First-principles data

Within ωB97X-D3(BJ), the gas-phase ligand exchange Ru(CH3)Cp(CO)2 + SiH3N(CH3)2 → Ru(N(CH3)2)Cp(CO)2 + SiH3CH3 is found to have a first reactant's reacting Ru–C bond length of 2.12 Å, a MBO of the reacting Ru–C bond in reactant 1 of 0.94, a Hirshfeld charge q_Ru in reactant 1 of 0.33 e, an internuclear distance of the reacting Si–N bond in the second reactant of 1.72 Å, a Mayer bond order of the reacting Si-N bond in the second reactant of 1.11 and a Hirshfeld partial charge on the Si atom of the second reactant of 0.34 e.

the gas-phase protolysis Ru(dmpd)2 + HI → Ru(dmpd)I + Hdmpd (Hdmpd: 2,4-dimethyl-1,3-pentadiene, dmpd: 2,4-dimethylpentadienyl) was studied in ωB97X-D3(BJ), where its first reactant's reacting Ru–C bond length equals 2.15 Å, its MBO of the reacting Ru–C bond in reactant 1 equals 2.79, its Hirshfeld charge q_Ru in reactant 1 equals 0.38 e, its internuclear distance of the reacting H–I bond in the second reactant equals 1.61 Å and its Mayer bond order of the reacting H-I bond in the second reactant equals 0.99.

Within ωB97X-D3(BJ), the transition state of the gas-phase protolysis Ru(CH3)Cp(CO)2 + CH3CH2OH → Ru(CH3CH2O)Cp(CO)2 + CH4 (singlet path) is found to have a breaking ruthenium–carbon bond distance of 2.35 Å, a Mayer bond order of the breaking Ru–C bond of 0.50, a breaking hydrogen–oxygen bond distance of 1.37 Å, a Mayer bond order of the breaking H–O bond of 0.27, an interatomic distance R(Ru-O) of the incipient bond of 2.16 Å and a BO_Mayer(Ru–O) of the forming bond of 0.38.

Within ωB97X-D3(BJ), the gas-phase reaction RuCp2 + Si(NH2)(OSiH3)3 → Ru(NH2)Cp + Si(OSiH3)3(cyclo[CHCHCHCHCH]) (second reactant: a molecular model of an amino group on oxide; surface modeled: silicon oxynitride) is found to have a first reactant's reacting Ru–C bond length of 2.17 Å, a MBO of the reacting Ru–C bond in reactant 1 of 2.44, a Hirshfeld charge q_Ru in reactant 1 of 0.30 e, an internuclear distance of the reacting Si–N bond in the second reactant of 1.70 Å, a Mayer bond order of the reacting Si-N bond in the second reactant of 1.31 and a Hirshfeld charge of the reacting Si atom in the second reactant of 0.58 e.

the gas-phase ligand exchange Ru(CH₂CHCH₂)₂(cod) + AlCl₃ ⟶ Ru(CH₂CHCH₂)Cl(cod) + Al(CH₂CHCH₂)Cl₂ (cod: 1,5-cyclooctadiene) was studied in ωB97X-D3(BJ), where its first reactant's reacting Ru–C bond length equals 2.17 Å, its MBO of the reacting Ru–C bond in reactant 1 equals 1.85, its Hirshfeld charge q_Ru in reactant 1 equals 0.40 e, its internuclear distance of the reacting Al–Cl bond in the second reactant equals 2.07 Å, its Mayer bond order of the reacting Al-Cl bond in the second reactant equals 1.27 and its Hirshfeld partial charge on the Al atom of the second reactant equals 0.54 e.

the transition state of the gas-phase reaction Ru(C2H5)Cp(CO)2 + SiH3OH → Ru(OSiH3)Cp(CO)2 + C2H6 (singlet path, step 1 of 2; second reactant: a molecular model of a lone silanol, in its smallest model; surface modeled: silica) was studied in ωB97X-D3(BJ), where its Ru–C separation for the bond that undergoes scission in the reaction equals 2.41 Å, its Ru-C MBO (bond broken on reaction) equals 0.47, its H–O separation for the bond that undergoes scission in the reaction equals 1.57 Å, its H-O MBO (bond broken on reaction) equals 0.18, its d(Ru–O) for the bond formed by the reaction equals 2.94 Å and its Ru-O MBO (bond formed on reaction) equals 0.06.

Within ωB97X-D3(BJ), the gas-phase protolysis Ru(CH2CHCH2)2(cod) + N2H4 → Ru(CH2CHCH2)(NH2NH)(cod) + CH3CHCH2 (cod: 1,5-cyclooctadiene) is found to have a first reactant's reacting Ru–C bond length of 2.17 Å, a MBO of the reacting Ru–C bond in reactant 1 of 1.85, a Hirshfeld charge q_Ru in reactant 1 of 0.40 e, an internuclear distance of the reacting H–N bond in the second reactant of 1.02 Å and a Mayer bond order of the reacting H-N bond in the second reactant of 0.99.

the product complex of the gas-phase protolysis RuCp2 + CH3CH2OH → Ru(CH3CH2O)Cp + CpH (singlet) was studied in ωB97X-D3(BJ), where its Ru–C separation for the bond that undergoes scission in the reaction equals 2.12 Å, its Ru-C MBO (bond broken on reaction) equals 2.46, its H–O separation for the bond that undergoes scission in the reaction equals 2.19 Å, its H-O MBO (bond broken on reaction) equals 0.00, its d(Ru–O) for the bond formed by the reaction equals 2.04 Å and its Ru-O MBO (bond formed on reaction) equals 0.65.